Calculations on Co1 Ir1 Mo1 Ni1 (space group #47) with MACE-MPA-0 (machine-learned potential) yield an average volume per atom of 12.9 Å^3/atom.